| formula | space group | case | method | remark | result |
|---|---|---|---|---|---|
| the gas-phase reaction SbH2(NiPr2) → SbH2 + NiPr2 | - | - | PBE0-D3(BJ) | not checked against measurements | bond dissociation energy at 298 K (as an enthalpy) 186.4 kJ/mol; reaction entropy change at 298 K, 1 bar 177 J/(mol K) |
| aqueous conversion of [Ca(SO4)(H2O)5] (distorted pentagonal bipyramidal, singlet, ligand bound by 2 sulfuryl O) to [Ca(SO4)(H2O)7] (square antiprismatic, singlet, ligand bound by 1 sulfuryl O) | - | balanced by liquid water; ligand, in any protonation state: sulfate | r2SCAN-D4/SMD//B3LYP-D4 with no outer waters | not checked against measurements | standard Gibbs energy change at 25 °C 7.9 kJ/mol |
| clean Si(001)-2×1, strained by +3.0% in its plane | - | reaction GeH4(g) → GeH3* + H* (dissociative adsorption) at the two atoms of one dimer (bare Si and bare Si), 2.51 nm² cell | transition-state theory on rev-vdW-DF2//r2SCAN+rVV10 | r2SCAN+rVV10 missed its lab check on barriers | log10 k (s⁻¹) for barrier crossing from the adsorbed state, 800 °C 10.8; log10 k (s⁻¹) for barrier crossing from the adsorbed state, 1000 °C 11.0 |
| B2 RuAl | Pm-3m | Li on Al's site | RPBE | not checked against measurements | relaxation volume ΔV_rel -1.2 Å^3; dE_f/dε for biaxial strain in the (001) plane, tension positive 15 meV/%; strain derivative of the defect formation energy under uniaxial tension along [100] 5 meV/% |
| monoclinic IGZO (InGaZnO4) | #10 | hydrogen–oxygen defect pair (H_i–O_i), Ga and Zn ordered in rows, charge 0, spin 1/2, about C1 symmetry, nucleus: O with 1 Ga at 1.84 Å and 2 Zn at 1.95 to 2.02 Å, 2.33 Å from the atom with the most spin | DD-PBE0 on HSE06 geometries | this charge is never the stable one | Fermi contact hyperfine coupling a_iso of ¹⁷O -57.8 MHz; ¹⁷O anisotropic HFCC A_aniso (A∥ = A_iso + 2A_aniso) -31.9 MHz; eQV_zz/h at the ¹⁷O nucleus 3.40 MHz; spin density integrated over the atom's Voronoi cell 0.186 electrons |
| HF-induced splitting of Si(OSiH3)2(OH)-OSiH3 (SiO2 model cluster) at its Si–O bond with H3O⁺ as co-reactant under aqueous conditions | - | associative reaction path, 1 M etchant as a preformed complex, 3 added explicit waters | ωB97M-V/SMD//B3LYP-D4 | this method missed its lab check | free energy of activation ΔG_act (25 °C, max. rise from reactants or any prior minimum) 68.4 kJ/mol; log10 of the pseudo-first-order Eyring rate constant per bond in s⁻¹ at 25 °C and 1 mol/L preassociated etchant 0.8 |
| the reaction COH* → CO* + H* on Si-terminated IrSi(011) (axes b < a < c) | - | - | RPBE//rev-vdW-DF2 | - | reaction barrier measured from the adsorbed reactant 0.81 eV |
| NH2/NH3-terminated AlN(0001), with NH2 on 3/4 and NH3 on 1/4 of the topmost Al atoms | - | reaction N-H* + MoO2Cl2 → N-MoO2Cl* + HCl, lateral cell area 1.00 nm², under 10 Pa of gas | transition-state theory on optB88-vdW//r2SCAN+rVV10 | r2SCAN+rVV10 missed its lab check on sticking probabilities; a higher saddle may lie on the way; a lower path may exist; includes a surface proton's move; other bonds change too; the polar slab has an unscreened field; the saddle may be that of another motion | Arrhenius activation energy for reaction from the adsorbed state (250 °C) 0.67 eV; log10 of the first-order rate constant for reaction of the adsorbed species, in s⁻¹, at 250 °C 6.9 |
| clean (100) surface of tungsten | - | one impact of a neutral 25 eV He atom, normal incidence, impact parameters 0.46 Å to top-layer W and 1.80 Å to W at depth 1.5 Å, slab at 0 K, depth measured from the topmost host atom, positive inward | r2SCAN molecular dynamics | one trajectory, not a mean | increase in potential energy at t = 0.4 fs 0.02 eV; increase in potential energy at t = 2.2 fs 0.09 eV; increase in potential energy at t = 4.1 fs 0.24 eV; increase in potential energy at t = 6 fs 1.44 eV; increase in potential energy at t = 8.5 fs 20.49 eV; increase in potential energy at t = 11 fs 2.67 eV |
| Pt | Fm-3m | kink in the B step (close-packed, with a triangular microfacet) on the (111) surface, unreconstructed, from the vicinal (17 19 9) surface with kinks 12.5 Å apart and terraces 8.0 Å wide | PBEsol | - | E_kink(unrelaxed) − E_kink(relaxed) 35 meV; number of extra broken bonds per kink relative to the straight step (3.32 Å cutoff) 1 |
| tetragonal titanium trialuminide (Al3Ti) | #139 | freestanding 1.93-nm-thick (001)-oriented thin film, D022 structure, 9 atomic layers, both faces Al-terminated, 300 K, current along [110] | r²SCAN | not checked against measurements | width-normalized ballistic conductance 8.02 G₀/nm; ballistic conductance per unit area 0.323 ×10¹⁵ S/m²; per-area ballistic conductance ratio (G/A)/(G/A)_bulk 0.653; conductivity ratio σ/σ_bulk assuming equal, constant relaxation times 0.499 |
| tetragonal Hf3Ge2 | #127 | r²SCAN geometry | r2SCAN+SOC | - | (ρ₀λ)_a, constant mean free path 18.8 ×10⁻¹⁶ Ω m²; (ρ₀λ)_c, constant mean free path 13.3 ×10⁻¹⁶ Ω m²; ρ×λ figure of merit (constant mean free path, from the isotropic average of the conductivity tensor) 16.5 ×10⁻¹⁶ Ω m² |
| polar orthorhombic (Pca21) ZrO2 with Ti on 6.25% of the cation sites | - | (111) film at 0% biaxial strain, one quasi-random Zr30Ti2O64 cell, uniform polarization reversal through the tetragonal structure | LDA | not checked against measurements | polarisation switching barrier 37.5 meV per formula unit; energy of the switched state relative to the initial state, with the dopant sites unchanged 2.5 meV per formula unit; spontaneous polarization Ps (half the switched charge along c) 56.9 μC/cm2 |
| clean cobalt (0001) surface | - | reaction MoCl5 → MoCl4* + Cl* at a full inhibitor layer of acetylacetone (enol) (bound by Hacac → C5H7O2* + ½ H2; 2.7 per nm²), less one molecule per cell,, lateral cell area 1.47 nm², under 10 Pa of gas | transition-state theory on optB88-vdW//r2SCAN+rVV10 | not checked against measurements; with estimated vibrations | Arrhenius activation energy for reaction from the adsorbed state (400 °C) 1.30 eV; log10 of the first-order rate constant for reaction of the adsorbed species, in s⁻¹, at 400 °C 3.5; lg(k_rev/s⁻¹), T = 400 °C 10.6; log10 of the forward rate per site in s⁻¹ at 400 °C, ignoring the reverse reaction 3.4 |
| MgO:Be (rock salt, 2 Be_Mg in 16 f.u.) | - | one quasi-random cell, (111) film clamped to the lattice of TiN, space group P1, pseudocubic axes a ≤ b ≤ c | PBEsol | the same calculation in PBEsol on the r2SCAN+rVV10 structure missed its lab check | optical dielectric constant along the a axis 3.20; ε∞ along b 3.20; ε∞ along c 3.22 |
| the aqueous cleavage of the Si-O bond of Si(OH)F2-OSi(OH)3 (a cluster model of SiO2) by acid hydrolysis with H3O⁺ | - | 3 further explicit waters, etchant at 1 mol/L, associative path | ωB97M-V/SMD//B3LYP-D4 | this method missed its lab check; probably too high, as the hydronium must stay beside the bond | electronic energy ΔE of the third reaction intermediate (adduct) measured from the separated reactants -13.4 kJ/mol; Eel(TS4, Si–O cleavage) − Eel(separated reactants) -8.7 kJ/mol; electronic energy of the post-reaction complex with respect to the separated reactants -28.9 kJ/mol |
| amorphous SiO2 with 4.1 F per nm² | - | surface Si atom (bonded to F and 3 O, and to N of the adsorbate; 1.4 Å below the adsorbate-free surface's top heavy atom) beside intact adsorbed pyridine, coverage 0.69 per nm² | PBEsol ΔSCF on r2SCAN+rVV10 geometries | its lab check passed, but had no case like this; one small patch, and a learned potential made the glass; the surface is metastable, as it has a lower form | Si 2p3/2 core-electron binding energy (CEBE) from the adsorbate-free substrate's vacuum level on a scale anchored to one measured line 109.17 eV; silicon 2p3/2 core-electron binding energy shift (ΔCEBE) from the same level in the substrate -0.08 eV |
| zinc blende cadmium sulfide | #216 | interstitial aluminum atom | r2SCAN with HSE06 band edges | a lower state may be missing; a further charge may be stable | q_max (stable charge states) 3 e |
| the reaction AlH3* + RhCl3* → AlH3Cl* + RhCl2* on Rh(111) | - | - | harmonic transition-state theory on RPBE//rev-vdW-DF2 | the barrier may be far too high, as the path may not begin at the reactant's lowest pose | common logarithm of the rate constant of the forward reaction in s⁻¹ per site, at 200 °C and unit coverages 5.0; common logarithm of the rate constant of the forward reaction in s⁻¹ per site, at 300 °C and unit coverages 6.2; common logarithm of the rate constant of the forward reaction in s⁻¹ per site, at 400 °C and unit coverages 7.0; log10 of the reverse rate coefficient in s⁻¹ per surface site at 300 °C, for unit coverages of the reacting species -4.2 |
| In_2 on clean monoclinic HfO2(-111) | - | lowest total energy among the structures sampled, no cluster-surface reaction | HSE06+D3(BJ)//r2SCAN+rVV10 | the same calculation in r2SCAN+rVV10 missed its lab check | Eb/n relative to isolated adatoms (positive = attractive) 0.28 eV; ΔE for detaching one adatom to infinite separation on the surface 0.57 eV; per-atom atomization energy of the supported cluster, to free atoms and the bare surface 1.72 eV |
| gaseous SiBr3I⁻ | - | doublet, anion of: tribromoiodosilane | ωB97X-D3(BJ) | - | ZPE 0.103 eV; lowest harmonic vibrational frequency 48 cm⁻¹; highest vibrational frequency in the harmonic approximation 407 cm⁻¹ |
| gaseous Ir(CH2CHCH2)(CO)3 | - | - | PBE0-D3(BJ) | - | dipole moment (magnitude) 2.28 D; highest occupied molecular orbital energy -6.65 eV; theoretical ε_LUMO − ε_HOMO 5.58 eV; zero-point correction 253.3 kJ/mol; S° at 298 K 437 J/(mol K) |
| hexagonal ZnO (P63mc) in which Al substitutes for 1.39% of the Zn (dopant concentration 5.9×10²⁰ cm⁻³) | - | periodic dopants in the neutral charge state, lattice vectors of the r2SCAN-relaxed undoped host, spin-orbit effects omitted | TASK on r2SCAN geometries | not checked against measurements | no. of mobile electrons per dopant atom 1 |
| bare (0001) face of beta-Si3N4 | - | Si atom (in C4H11NSi; bonded to 2 C and N, and to N of the surface) of reacted SiMe3(NMe2) (split into C4H11NSi (on N and Si), H (on N) and CH3 (on Si)), surface coverage 0.67 nm⁻² | PBEsol ΔSCF on r2SCAN+rVV10 geometries | its lab check passed, but had no case like this; the surface is metastable, as it has a lower form; other products may be lower | Si 2p3/2 core-electron binding energy (CEBE) from the adsorbate-free substrate's vacuum level on a scale anchored to one measured line 107.71 eV; silicon 2p3/2 core-electron binding energy shift (ΔCEBE) from the same level in the substrate 0.98 eV |